At the r²SCAN+rVV10 level, orthorhombic Y₂Cu₂MgS₅ (Cmcm) shows a mass density of 3.98 g/cm3, a ΔE vs. competing phases of 45 meV atom⁻¹ and a cohesive energy Ec of 5.01 eV/atom.
At the r2SCAN level, monoclinic MoGa₂Si (C2/c) shows a mass density of 6.13 g/cm3, a ΔE vs. competing phases of 108 meV atom⁻¹, a cohesive energy Ec of 4.17 eV/atom and a density of states at the Fermi level of 0.17 per eV per atom.
Measurements on SbAsS3 (getchellite, P21/c) find a density of 3.92 g/cm³. According to r2SCAN, triclinic SbAsS₃ (P-1) has a mass density of 3.31 g/cm3, a ΔE vs. competing phases of 24 meV atom⁻¹ and a cohesive energy Ec of 3.07 eV/atom.
According to r2SCAN, tetragonal ordered In₀.₅Ga₀.₅O (I4mm) has a mass density of 5.72 g/cm3, a ΔE vs. competing phases of 113 meV atom⁻¹ and a cohesive energy Ec of 4.31 eV/atom.
According to r2SCAN, Zr3Ti2Mn3 (P6/mmm) has a mass density of 6.23 g/cm3, a ΔE vs. competing phases of 15 meV atom⁻¹, a cohesive energy Ec of 4.60 eV/atom and a density of states at the Fermi level of 0.90 per eV per atom.
According to r2SCAN, monoclinic BiAuO₂ (C2/m) has a mass density of 10.58 g/cm3, a ΔE vs. competing phases of 98 meV atom⁻¹ and a cohesive energy Ec of 3.62 eV/atom.
According to r2SCAN, monoclinic ZnAlGeN₃ (P2₁) has a mass density of 5.20 g/cm3, a ΔE vs. competing phases of 4 meV atom⁻¹ and a cohesive energy Ec of 4.65 eV/atom.
According to r2SCAN, orthorhombic Ru₄B (Pbcm) has a mass density of 11.34 g/cm3, a ΔE vs. competing phases of 138 meV atom⁻¹, a cohesive energy Ec of 6.28 eV/atom and a density of states at the Fermi level of 0.95 per eV per atom.
Experiment gives WO2 (P21/c) a density of 10.82 g/cm³ (δ, theoretical (X-ray) density) and a cohesive energy of 6.71 eV per atom (heats of formation). At the r²SCAN+rVV10 level, monoclinic WO2 (P21/c) shows a mass density of 10.84 g/cm3, a cohesive energy Ec of 6.84 eV/atom and a density of states at the Fermi level of 0.129 per eV per atom.
Experiment gives Ca3N2 (Ia-3) a density of 2.63 g/cm³ (given as specific gravity). According to r2SCAN, Ca3N2 (P-4c2) has a mass density of 2.86 g/cm3, a cohesive energy Ec of 3.74 eV/atom and a density of states at the Fermi level of 0.005 per eV per atom.
At the r2SCAN level, Mn3TiN3 (P4/mmm) shows a mass density of 5.92 g/cm3, a cohesive energy Ec of 5.07 eV/atom and a density of states at the Fermi level of 0.30 per eV per atom.
According to r2SCAN, orthorhombic Ti₃Ta₂NbMn₆Ge₅Si (Amm2) has a mass density of 8.08 g/cm3, a ΔE vs. competing phases of 16 meV atom⁻¹, a cohesive energy Ec of 4.94 eV/atom and a density of states at the Fermi level of 0.39 per eV per atom.
At the r2SCAN level, monoclinic K₂BaSrO₃ (P2₁/m) (spin-unpolarized) shows a mass density of 3.31 g/cm3 and a cohesive energy Ec of 3.99 eV/atom.
According to r2SCAN, Sc5MgSi (Pbcm) has a mass density of 2.89 g/cm3, a ΔE vs. competing phases of 94 meV atom⁻¹, a cohesive energy Ec of 4.01 eV/atom and a density of states at the Fermi level of 1.03 per eV per atom.
According to r2SCAN, tetragonal Ca₂Au₂O₃ (P4/mmm) has a mass density of 8.07 g/cm3, a ΔE vs. competing phases of 253 meV atom⁻¹, a cohesive energy Ec of 4.48 eV/atom and a density of states at the Fermi level of 0.08 per eV per atom.
According to r²SCAN+rVV10, monoclinic Li₇Zr₂O₉ (Cm) has a mass density of 3.65 g/cm3, a ΔE vs. competing phases of 52 meV atom⁻¹ and a cohesive energy Ec of 5.18 eV/atom.
At the r²SCAN+U level, Mn4O5(OH)3 (P1) shows a mass density of 4.55 g/cm3 and a ΔE vs. competing phases of 27 meV atom⁻¹.
At the r2SCAN level, monoclinic SrCuZnF₇ (P2₁) shows a mass density of 4.76 g/cm3, a ΔE vs. competing phases of -13 meV atom⁻¹ and a cohesive energy Ec of 4.06 eV/atom.
At the r2SCAN level, monoclinic GeSi₂N₄ (P2₁/m) shows a mass density of 3.98 g/cm3, a ΔE vs. competing phases of 8 meV atom⁻¹ and a cohesive energy Ec of 5.53 eV/atom.
According to r²SCAN+rVV10, monoclinic ordered RhAs₀.₈P₀.₂ (P2₁/c) has a mass density of 9.28 g/cm3, a ΔE vs. competing phases of 81 meV atom⁻¹, a cohesive energy Ec of 5.05 eV/atom and a density of states at the Fermi level of 0.41 per eV per atom.
Experiment gives Cu2ZnGeS4 (orthorhombic, Pmn21) a density of 4.35 g/cm³. At the r2SCAN level, tetragonal Cu₂ZnGeS₄ (P-42m) shows a mass density of 4.41 g/cm3, a ΔE vs. competing phases of 14 meV atom⁻¹ and a cohesive energy Ec of 3.67 eV/atom.
According to r2SCAN, FeScGaAlN4 (P-3m1) has a mass density of 4.74 g/cm3, a ΔE vs. competing phases of 114 meV atom⁻¹, a cohesive energy Ec of 5.32 eV/atom and a density of states at the Fermi level of 0.20 per eV per atom.
At the r2SCAN level, Al2N (P3m1) shows a mass density of 2.93 g/cm3, a ΔE vs. competing phases of 141 meV atom⁻¹, a cohesive energy Ec of 4.94 eV/atom and a density of states at the Fermi level of 0.16 per eV per atom.
At the r2SCAN level, orthorhombic CuAuS (Cmcm) shows a mass density of 8.73 g/cm3, a ΔE vs. competing phases of 54 meV atom⁻¹ and a cohesive energy Ec of 3.57 eV/atom.